Computed values

Q: What does HSE06 on r2SCAN geometries give for a Ga atom (bonded to 4 O; 3.75 Å from the defect) at interstitial H (charge +1; as a hydroxyl; nearest metals In at 2.6 Å, In at 2.7 Å, Ga at 3.0 Å, Ga at 3.1 Å and Zn at 3.1 Å) in low-density a-InGaZnO4 (ρ = 5.24 g/cm³) (remark: such values missed their lab check; a learned potential made the glass)?
A: The ⁷¹Ga quadrupole coupling C_Q (eQV_zz/h) is 19.4 MHz.

Task: estimate the r²SCAN result for a Ga atom (bonded to 5 O; 4.00 Å from the defect) at an O vacancy holding one H (charge -1; as H on metal; the missing O was bonded to 3 Ga; nearest metals Ga at 1.6 Å, In at 1.8 Å, Ga at 2.1 Å, Ga at 3.1 Å and Ga at 3.4 Å) in amorphous ternary oxide containing indium and gallium in a mole ratio of 1 to 5 (remark: such values missed their lab check; a learned potential made the glass; metals trap two of the electrons, and in HSE06 such forms are almost never as stable as charge +1; the sign means little, as η is near 1).
Answer: ⁷¹Ga quadrupole coupling C_Q (eQV_zz/h) -12.3 MHz and EFG asymmetry parameter η 0.94

Q: What does r²SCAN give for a Ga atom (bonded to 5 O; 3.63 Å from the defect) at interstitial H (charge -1; as a hydroxyl; nearest metals Zn at 2.3 Å, Zn at 2.4 Å, Ga at 2.4 Å, Zn at 2.7 Å and Zn at 2.9 Å) in a-In–Ga–Zn–O with cation ratio In:Ga:Zn = 1:3:6 (remark: such values missed their lab check; a learned potential made the glass; metals trap two of the electrons, and in HSE06 such forms are almost never as stable as charge +1)?
A: The ⁷¹Ga quadrupole coupling C_Q (eQV_zz/h) is -18.6 MHz and the EFG asymmetry parameter η is 0.83.

Q: What does r²SCAN give for a Ga atom (bonded to 5 O at 1.89 to 2.00 Å) in amorphous ternary oxide containing indium and gallium in a mole ratio of 1 to 2 (quenched structure 1, no defects) (remark: such values missed their lab check; a learned potential made the glass)?
A: The ⁷¹Ga quadrupole coupling C_Q (eQV_zz/h) is 20.1 MHz and the EFG asymmetry parameter η is 0.17.

Q: What does HSE06 on r2SCAN geometries give for a Ga atom (bonded to 5 O at 1.85 to 2.04 Å) in a-In–Ga–Zn–O with cation ratio In:Ga:Zn = 1:4:1 (quenched structure 2, no defects) (remark: such values missed their lab check; a learned potential made the glass)?
A: The ⁷¹Ga quadrupole coupling C_Q (eQV_zz/h) is -9.2 MHz.

Task: estimate the LAK on r2SCAN geometries result for a Ga atom (neighbours O at 1.86, 1.90, 1.92, 2.03 and 2.05 Å; nearest metal Zn at 2.70 Å; 3.94 Å from the defect) at interstitial H (charge +1; as a hydroxyl; nearest metals Zn at 2.5 Å, In at 2.7 Å, In at 2.7 Å, In at 2.7 Å and Zn at 2.9 Å) in amorphous In-Ga-Zn oxide (In:Ga:Zn = 2:1:3) (remark: such values missed their lab check; a learned potential made the glass; includes a lasting rearrangement of the glass).
Answer: ⁷¹Ga quadrupole coupling C_Q (eQV_zz/h) -26.4 MHz and EFG asymmetry parameter η 0.45

Q: What does r²SCAN give for a Ga atom (bonded to 5 O; 3.64 Å from the defect) at an O vacancy (charge 0; the missing O was bonded to 1 In, 1 Ga and 2 Zn; nearest metals Zn at 1.6 Å, Ga at 1.8 Å, Zn at 1.8 Å, In at 2.9 Å and Zn at 3.4 Å) in amorphous In-Ga-Zn oxide (In:Ga:Zn = 2:1:2) (remark: such values missed their lab check; a learned potential made the glass)?
A: The ⁷¹Ga quadrupole coupling C_Q (eQV_zz/h) is 9.7 MHz and the EFG asymmetry parameter η is 0.82.

Task: estimate the LAK on r2SCAN geometries result for a Ga atom (bonded to 4 O; 2.46 Å from the defect) at interstitial H (charge +1; as a hydroxyl; nearest metals Zn at 2.3 Å, Zn at 2.4 Å, Ga at 2.5 Å, Zn at 2.5 Å and Zn at 2.6 Å) in amorphous ternary oxide containing gallium and zinc in a mole ratio of 1 to 2 (remark: such values missed their lab check; a learned potential made the glass).
Answer: ⁷¹Ga quadrupole coupling C_Q (eQV_zz/h) -11.1 MHz

Q: What does LAK on r2SCAN geometries give for a Ga atom (bonded to 5 O at 1.93 to 1.96 Å) in amorphous In-Ga-Zn oxide (In:Ga:Zn = 2:2:1) (defect-free, quenched sample 8) (remark: such values missed their lab check; a learned potential made the glass)?
A: The ⁷¹Ga quadrupole coupling C_Q (eQV_zz/h) is 20.8 MHz.

Task: estimate the r²SCAN result for a Ga atom (bonded to 4 O; 3.98 Å from the defect) at an O vacancy (charge 0; the missing O was bonded to 3 Ga; nearest metals Ga at 1.6 Å, Ga at 1.7 Å, Ga at 2.4 Å, Ga at 2.8 Å and Zn at 3.1 Å) in amorphous ternary oxide containing gallium and zinc in a mole ratio of 2 to 1 (remark: such values missed their lab check; a learned potential made the glass; includes a lasting rearrangement of the glass).
Answer: ⁷¹Ga quadrupole coupling C_Q (eQV_zz/h) 22.0 MHz and EFG asymmetry parameter η 0.63

Q: What does r2SCAN with semicore states give for a Ga atom (bonded to 4 O at 1.80 to 1.88 Å) in a-In–Ga–Zn–O with cation ratio In:Ga:Zn = 2:3:1 (quenched structure 1, no defects) (remark: such values missed their lab check; a learned potential made the glass)?
A: The ⁷¹Ga quadrupole coupling C_Q (eQV_zz/h) is 20.4 MHz.

Task: estimate the HSE06 on r2SCAN geometries result for a Ga atom (bonded to 5 O; 3.75 Å from the defect) at an O vacancy holding one H (charge +1; as H on metal; the missing O was bonded to 2 In and 2 Ga; nearest metals In at 2.2 Å, Ga at 2.4 Å, Ga at 2.4 Å, In at 2.8 Å and Ga at 3.4 Å) in amorphous ternary oxide containing indium and gallium in a mole ratio of 1 to 1 (remark: such values missed their lab check; a learned potential made the glass).
Answer: ⁷¹Ga quadrupole coupling C_Q (eQV_zz/h) 13.3 MHz

Q: What does LAK on r2SCAN geometries give for a Ga atom (bonded to 5 O at 1.86 to 2.28 Å) in amorphous In-Ga-Zn oxide (In:Ga:Zn = 1:2:1) (defect-free, quenched sample 1) (remark: such values missed their lab check; a learned potential made the glass)?
A: The ⁷¹Ga quadrupole coupling C_Q (eQV_zz/h) is -12.8 MHz.

Q: What does HSE06 on r2SCAN geometries give for a Ga atom (bonded to 4 O; 3.57 Å from the defect) at interstitial H (charge +1; as a hydroxyl; nearest metals Ga at 2.3 Å, Zn at 2.4 Å, Zn at 2.7 Å, Zn at 2.7 Å and Ga at 3.2 Å) in amorphous In-Ga-Zn oxide (In:Ga:Zn = 1:3:2) (remark: such values missed their lab check; a learned potential made the glass; the sign means little, as η is near 1)?
A: The ⁷¹Ga quadrupole coupling C_Q (eQV_zz/h) is 5.6 MHz.

Q: What does HSE06 on r2SCAN geometries give for a Ga atom (bonded to 4 O at 1.80 to 1.89 Å) (the lower in coupling of 2 such) in a-In–Ga–Zn–O with cation ratio In:Ga:Zn = 4:2:3 (quenched structure 2, no defects) (remark: such values missed their lab check; a learned potential made the glass)?
A: The ⁷¹Ga quadrupole coupling C_Q (eQV_zz/h) is 16.1 MHz.

Q: What does LAK on r2SCAN geometries give for a Ga atom (bonded to 4 O; 3.34 Å from the defect) at an O vacancy holding one H (charge -1; as H on metal; the missing O was bonded to 3 In; nearest metals In at 1.8 Å, In at 1.9 Å, In at 2.1 Å, Ga at 3.5 Å and In at 3.7 Å) in a-In–Ga–Zn–O with cation ratio In:Ga:Zn = 3:1:1 (remark: such values missed their lab check; a learned potential made the glass; it may ionize in a larger cell; metals trap two of the electrons, and in HSE06 such forms are almost never as stable as charge +1)?
A: The ⁷¹Ga quadrupole coupling C_Q (eQV_zz/h) is 20.1 MHz.

Q: What does r²SCAN give for a Ga atom (bonded to 4 O; 3.70 Å from the defect) at an O vacancy (charge 0; the missing O was bonded to 1 In, 1 Ga and 1 Zn; nearest metals Ga at 1.5 Å, In at 1.9 Å, Zn at 2.5 Å, Ga at 3.4 Å and Zn at 3.5 Å) in a-In–Ga–Zn–O with cation ratio In:Ga:Zn = 2:1:1 (remark: such values missed their lab check; a learned potential made the glass; the sign means little, as η is near 1)?
A: The ⁷¹Ga quadrupole coupling C_Q (eQV_zz/h) is -9.3 MHz and the EFG asymmetry parameter η is 0.93.

Q: What does HSE06 on r2SCAN geometries give for a Ga atom (with a share of the trapped electrons; neighbours O at 1.84, 1.89 and 1.92 Å; nearest metal In at 2.57 Å; 2.71 Å from the defect) at interstitial H (charge -1; as a hydroxyl; nearest metals In at 2.6 Å, Ga at 2.7 Å, In at 2.7 Å, In at 3.1 Å and Zn at 3.2 Å) in amorphous In-Ga-Zn oxide (In:Ga:Zn = 10:1:1) (remark: such values missed their lab check; a learned potential made the glass; metals trap two of the electrons, and in HSE06 such forms are almost never as stable as charge +1; includes a lasting rearrangement of the glass)?
A: The ⁷¹Ga quadrupole coupling C_Q (eQV_zz/h) is -19.6 MHz and the EFG asymmetry parameter η is 0.66.

Q: What does LAK on r2SCAN geometries give for a Ga atom (bonded to 4 O at 1.83 to 1.88 Å) in amorphous ternary oxide containing indium and gallium in a mole ratio of 3 to 1 (quenched structure 4, no defects) (remark: such values missed their lab check; a learned potential made the glass)?
A: The ⁷¹Ga quadrupole coupling C_Q (eQV_zz/h) is 14.2 MHz.

Q: What does HSE06 on r2SCAN geometries give for a Ga atom (bonded to 6 O at 1.91 to 2.30 Å) in amorphous Ga2O3 (defect-free, quenched sample 3) (remark: such values missed their lab check; a learned potential made the glass)?
A: The ⁷¹Ga quadrupole coupling C_Q (eQV_zz/h) is 21.1 MHz.

Q: What does r²SCAN give for a Ga atom (neighbours O at 1.89, 1.96, 1.96 and 1.99 Å; H at 1.62 Å; nearest metal In at 3.21 Å; 1.62 Å from the defect) at an O vacancy holding two H (charge 0; as two H on metals; the missing O was bonded to 3 In and 1 Ga; nearest metals In at 2.2 Å, In at 2.2 Å, In at 2.2 Å, Ga at 2.3 Å and In at 3.1 Å) in a-In–Ga–Zn–O with cation ratio In:Ga:Zn = 4:1:1 (remark: such values missed their lab check; a learned potential made the glass)?
A: The ⁷¹Ga quadrupole coupling C_Q (eQV_zz/h) is -20.1 MHz and the EFG asymmetry parameter η is 0.29.

Task: estimate the HSE06 on r2SCAN geometries result for a Ga atom (bonded to 5 O; 3.81 Å from the defect) at interstitial H (charge +1; as a hydroxyl; nearest metals Ga at 2.5 Å, Ga at 2.5 Å, Zn at 2.5 Å, Zn at 2.5 Å and Ga at 2.6 Å) in amorphous Ga-Zn oxide (Ga:Zn = 5:1) (remark: such values missed their lab check; a learned potential made the glass; includes a lasting rearrangement of the glass; the sign means little, as η is near 1).
Answer: ⁷¹Ga quadrupole coupling C_Q (eQV_zz/h) -9.5 MHz

Q: What does r²SCAN give for a Ga atom (bonded to 4 O; 3.96 Å from the defect) at an O vacancy holding one H (charge -1; as H on metal; the missing O was bonded to 1 Ga and 2 Zn; nearest metals Ga at 1.9 Å, Zn at 2.0 Å, Zn at 2.5 Å, Zn at 3.5 Å and Zn at 3.6 Å) in a-In–Ga–Zn–O with cation ratio In:Ga:Zn = 1:1:4 (remark: such values missed their lab check; a learned potential made the glass; metals trap two of the electrons, and in HSE06 such forms are almost never as stable as charge +1; includes a lasting rearrangement of the glass)?
A: The ⁷¹Ga quadrupole coupling C_Q (eQV_zz/h) is 14.9 MHz and the EFG asymmetry parameter η is 0.54.

Q: What does HSE06 on r2SCAN geometries give for a Ga atom (bonded to 5 O at 1.87 to 2.15 Å) in amorphous In-Ga-Zn oxide (In:Ga:Zn = 1:1:2) (defect-free, quenched sample 4) (remark: such values missed their lab check; a learned potential made the glass)?
A: The ⁷¹Ga quadrupole coupling C_Q (eQV_zz/h) is -12.7 MHz.